Calculated properties

[transition-state theory on rev-vdW-DF2//r2SCAN+rVV10] α-cristobalite SiO2(101) with 4.9 single Si-OH groups per nm², reaction O-Fe(C5H5)* + N2H4 → O-Fe(NHNH2)* + CpH (co-reactant's ligand exchange; following O-H* + FeCp2 → O-Fe(C5H5)* + CpH; the grafted Fe is bonded to one O and one OH of the surface), 1.63 nm² cell (remark: r2SCAN+rVV10 missed its lab check on barriers; a lower path may exist; the products lie above the transition state): log10 of the rate of crossing the barrier in s⁻¹ (from the gas at 1 Torr, per free site, 200 °C) = -1.3, log10 of the rate of crossing the barrier in s⁻¹ (from the gas at 1 Torr, per free site, 300 °C) = -0.9, log10 of the rate of crossing the barrier in s⁻¹ (from the gas at 1 Torr, per free site, 400 °C) = -0.6, log10 of the rate constant of crossing the barrier in s⁻¹ (from the adsorbed state, 100 °C) = -3.4, log10 of the rate constant of crossing the barrier in s⁻¹ (from the adsorbed state, 200 °C) = -0.1, log10 of the rate constant of crossing the barrier in s⁻¹ (from the adsorbed state, 300 °C) = 2.1